Simulation summary

gaseous InCl(OH)2, name: chlorodihydroxoindium / ωB97M-V//ωB97X-D3(BJ) / In 5s component of the MO hosting the attached electron after geometry relaxation of the anion 40 % / In 5p component of the MO hosting the attached electron after geometry relaxation of the anion 22 % / O 2p component of the MO hosting the attached electron after geometry relaxation of the anion 16 % / Cl 3p component of the MO hosting the attached electron after geometry relaxation of the anion 10 % / portion of the geometry-optimised anion's extra-electron orbital falling outside the shells occupied in the free atoms 8 % / r_rms (added-electron orbital, anion at its optimized geometry) 2.0 Å
the reaction CH2CH* → C2H2* + H* on Si-terminated TaSi2(10-12) / rev-vdW-DF2 / TS C···H distance (bond cleavage) 1.47 Å / abs(ν_imag) at the TS, rigid slab 696 cm⁻¹ / q_ads(TS), net Bader charge -1.70 e / zero-point energy correction to the forward activation energy -0.13 eV
bare Mo(110) versus α-cristobalite SiO2(101) with 4.9 single silanols per nm², initial uptake of MoOCl4 with no inhibitor, precursor gas at 10 Pa / transition-state theory on rev-vdW-DF2//r²SCAN+rVV10 (no better than guessing on published processes) (remark: this method missed its lab check on sticking probabilities; first steps on ideal surfaces, not a film's selectivity; the limits are for a further step that takes 1 s or no time; this approach missed its lab check on selectivity; uptake on Mo(110) may be too high; uptake on hydroxylated cristobalite may be too low) / lower limit of log10 of the uptake rate on Mo(110) over that on hydroxylated cristobalite (250 °C) 2.6 / lower limit of log10 of the uptake rate on Mo(110) over that on hydroxylated cristobalite (400 °C) 2.9 / upper limit of log10 of the uptake rate on Mo(110) over that on hydroxylated cristobalite (250 °C) 4.0 / upper limit of log10 of the uptake rate on Mo(110) over that on hydroxylated cristobalite (400 °C) 4.1
gas-phase reaction [Zr(SiH3)4]2 → 2 Zr(SiH3)4 / r²SCAN-D4//PBE0-D3(BJ) (remark: not checked against measurements; a species has a lower, rearranged form) / dissociation enthalpy at 298 K 434.3 kJ/mol
an adlayer of tmm on Ru(0001), 1.02 nm² cell, tmm: trimethylenemethane / rev-vdW-DF2 / WF at 3.9 per nm² 4.02 eV / average Bader charge per adsorbate at a coverage of 3.9 nm⁻² -0.52 e
Pca2₁ HfO2 with 3.12% Sr on cation sites, compensated by vacancies on 1.56% of O sites, (001) layer under equibiaxial strain of -3%, one Hf31SrO63 special quasi-random cell, domain-wall-free polarization reversal through the tetragonal phase / GGA-PBEsol (remark: not checked against measurements) / switching barrier E_b 66.4 meV per formula unit / energy difference between the reversed and initial states at fixed dopant positions 37.1 meV per formula unit / ½ΔP on switching, c-axis component 56.9 μC cm⁻²
reaction CuCl(CO)(g) + e⁻ → CuCl⁻(g) + CO⁺(g) + e⁻ / ωB97M-V//ωB97X-D3(BJ) (remark: not checked against measurements) / thermochemical reaction threshold ΔE(0 K) 14.54 eV
zinc-blende GaAs (space group F-43m), O on As's site, neutral, 1 unpaired electron, O relaxed off the site / r2SCAN meta-GGA / on-site IFC of O (softest axis) 2.6 eV/Å² / intermediate principal on-site spring constant k_mid of oxygen 9.9 eV/Å² / maximum principal value of the onsite force-constant tensor Φ_ii of the oxygen atom 9.9 eV/Å²
Σ3 (112) symmetric tilt grain boundary about the [1-10] axis in CsCl-type RuAl, with Ti substituting for Ru, solute concentration per unit boundary area: 2.29 nm⁻² / PBEsol + Landauer transport (remark: the same calculation in r2SCAN missed its lab check on pure metals' clean boundaries; the solute changed the boundary's structure; may not be converged) / solute contribution to the specific grain boundary resistance 0.462 fΩ m² / resistance-area product 1.08 fΩ m² / mean electron reflection probability 59.7 % / specific Landauer conductance (per unit area) 0.5509 ×10¹⁵ S/m²
the gas-phase dissociative ionization e⁻ + SiH2Me → SiHMe + H⁺ + 2 e⁻ / PBE0-D3(BJ)//ωB97X-D3(BJ) (remark: not checked against measurements) / thermochemical reaction threshold ΔE(0 K) 16.60 eV
loss of one H atom from adsorbed AlH2I to the Al/Ir-terminated IrAl(110) surface, leaving AlHI* and H* / RPBE//rev-vdW-DF2 (remark: this method puts whole depositions too far uphill; a bond is so stretched that an adsorbate may be little more than its pieces) / Δ_rE for separately adsorbed species -0.26 eV
fluorinated anatase TiO2(101) at an F density of 10.3 per nm², reaction Ti(CH3)4* → Ti vacancy + Ti(CH3)4(g) at a top Ti atom (originally bonded to 4 O and 2 F), surface unit cell of 1.16 nm² / HSE06-D3(BJ)//r²SCAN+rVV10 (remark: not checked against measurements; a state may be metastable) / desorption energy of the volatile etch product 2.17 eV